| crystal | symmetry | method | result |
|---|---|---|---|
| monoclinic PtAuSb4 | P21/c | r²SCAN | bare plasma frequency ω_pl 4.01 eV; RMS Fermi velocity 5.96 ×10⁵ m/s; product of electrical resistivity ρ and carrier mean free path λ 19.3 ×10⁻¹⁶ Ω m²; lowest Drude plasma frequency 3.90 eV; largest principal plasma frequency 4.09 eV; ρλ product along the best axis 18.6 ×10⁻¹⁶ Ω m² |
| orthorhombic CsHgF5 | Imma | r²SCAN | bare plasma frequency ω_pl 0.93 eV; RMS Fermi velocity 1.23 ×10⁵ m/s; product of electrical resistivity ρ and carrier mean free path λ 79.7 ×10⁻¹⁶ Ω m²; lowest Drude plasma frequency 0.61 eV; largest principal plasma frequency 1.34 eV; ρλ product along the best axis 44.2 ×10⁻¹⁶ Ω m² |
| cubic Cu3MnSe4 | P-43m | r²SCAN | bare plasma frequency ω_pl 1.74 eV; RMS Fermi velocity 2.13 ×10⁵ m/s; product of electrical resistivity ρ and carrier mean free path λ 38.8 ×10⁻¹⁶ Ω m²; current spin polarization 100 % |
| monoclinic BaTe6 | P21/m | r²SCAN+rVV10 | bare plasma frequency ω_pl 3.42 eV; RMS Fermi velocity 7.79 ×10⁵ m/s; product of electrical resistivity ρ and carrier mean free path λ 37.1 ×10⁻¹⁶ Ω m²; lowest Drude plasma frequency 0.56 eV; largest principal plasma frequency 4.30 eV; ρλ product along the best axis 23.7 ×10⁻¹⁶ Ω m² |
| Ni6Sb | R-3m | r²SCAN | bare plasma frequency ω_pl 3.75 eV; RMS Fermi velocity 2.68 ×10⁵ m/s; product of electrical resistivity ρ and carrier mean free path λ 10.8 ×10⁻¹⁶ Ω m²; lowest Drude plasma frequency 2.74 eV; largest principal plasma frequency 4.17 eV; ρλ product along the best axis 8.88 ×10⁻¹⁶ Ω m² |
| tetragonal Ba2CoPtN | P4/mmm | r²SCAN | bare plasma frequency ω_pl 1.52 eV; RMS Fermi velocity 3.07 ×10⁵ m/s; product of electrical resistivity ρ and carrier mean free path λ 80.1 ×10⁻¹⁶ Ω m²; lowest Drude plasma frequency 1.24 eV; largest principal plasma frequency 1.95 eV; ρλ product along the best axis 39.7 ×10⁻¹⁶ Ω m² |
| tetragonal ZrTi5Ru4 | P4/mmm | r²SCAN | bare plasma frequency ω_pl 3.37 eV; RMS Fermi velocity 4.11 ×10⁵ m/s; product of electrical resistivity ρ and carrier mean free path λ 19.4 ×10⁻¹⁶ Ω m²; lowest Drude plasma frequency 2.40 eV; largest principal plasma frequency 3.77 eV; ρλ product along the best axis 15.7 ×10⁻¹⁶ Ω m² |
| WMoC2 | Imm2 | r²SCAN | bare plasma frequency ω_pl 1.59 eV; RMS Fermi velocity 5.01 ×10⁵ m/s; product of electrical resistivity ρ and carrier mean free path λ 111 ×10⁻¹⁶ Ω m²; lowest Drude plasma frequency 1.03 eV; largest principal plasma frequency 1.81 eV; ρλ product along the best axis 91.9 ×10⁻¹⁶ Ω m² |
| Ca2Pt2Ga3Sn | Cm | r²SCAN | bare plasma frequency ω_pl 4.58 eV; RMS Fermi velocity 7.02 ×10⁵ m/s; product of electrical resistivity ρ and carrier mean free path λ 17.4 ×10⁻¹⁶ Ω m²; lowest Drude plasma frequency 3.86 eV; largest principal plasma frequency 5.52 eV; ρλ product along the best axis 12.4 ×10⁻¹⁶ Ω m² |
| Ca3Zn4Ge4 | Immm | r²SCAN | bare plasma frequency ω_pl 2.37 eV; RMS Fermi velocity 5.20 ×10⁵ m/s; product of electrical resistivity ρ and carrier mean free path λ 50.1 ×10⁻¹⁶ Ω m²; lowest Drude plasma frequency 1.33 eV; largest principal plasma frequency 3.32 eV; ρλ product along the best axis 28.3 ×10⁻¹⁶ Ω m² |
| rhombohedral Cu6Au | R-3m | r²SCAN | bare plasma frequency ω_pl 8.08 eV; RMS Fermi velocity 10.3 ×10⁵ m/s; product of electrical resistivity ρ and carrier mean free path λ 8.07 ×10⁻¹⁶ Ω m²; lowest Drude plasma frequency 7.89 eV; largest principal plasma frequency 8.18 eV; ρλ product along the best axis 7.92 ×10⁻¹⁶ Ω m² |
| rhombohedral NiAu3Bi8 | R-3 | r²SCAN+rVV10 | bare plasma frequency ω_pl 4.78 eV; RMS Fermi velocity 6.62 ×10⁵ m/s; product of electrical resistivity ρ and carrier mean free path λ 15.0 ×10⁻¹⁶ Ω m²; lowest Drude plasma frequency 4.71 eV; largest principal plasma frequency 4.81 eV; ρλ product along the best axis 14.7 ×10⁻¹⁶ Ω m² |